Computed values

According to DFT (r2SCAN), gamma-copper(I) bromide in F-43m has a G-modulus of 12 GPa and a Young modulus of 32 GPa.

According to DFT (r2SCAN), SrHI in P4/nmm has a G-modulus of 12 GPa and a Young modulus of 30 GPa.

At the DFT (r2SCAN) level, CaMnBeP<sub>2</sub> in P2<sub>1</sub>/c shows a G-modulus of 53 GPa and a Young modulus of 127 GPa.

According to DFT (r2SCAN), chlorine pentafluoride in Pnma has a G-modulus of 2 GPa and a Young modulus of 6 GPa.

At the DFT (r2SCAN) level, SrCa2LaNiFeNb2O12 in Cc shows a G-modulus of 75 GPa and a Young modulus of 192 GPa.

When LaF3 (P-3c1) is measured, the shear modulus is 46 GPa and the Young's modulus is 120 GPa. According to DFT (r2SCAN), LaF3 in P-3m1 has a G-modulus of 29 GPa and a Young modulus of 75 GPa.

At the r2SCAN+rVV10 level, AgAt in F-43m shows a G-modulus of 4 GPa and a Young modulus of 10 GPa.

According to DFT (r2SCAN), NaGdCr<sub>4</sub>S<sub>8</sub> in Pmn2<sub>1</sub> has a G-modulus of 50 GPa and a Young modulus of 126 GPa.

According to r2SCAN+rVV10, In<sub>2</sub>SiTe<sub>5</sub> in C2 has a G-modulus of 13 GPa and a Young modulus of 33 GPa.

According to DFT (r2SCAN), cubic PZO in Pm-3m has a G-modulus of 85 GPa and a Young modulus of 219 GPa.

At the DFT (r2SCAN) level, rock-salt calcium selenide in Fm-3m shows a G-modulus of 36 GPa and a Young modulus of 88 GPa.

At the DFT (r2SCAN) level, Ti3Cr3GeSiSb in P-6 shows a G-modulus of 83 GPa and a Young modulus of 203 GPa.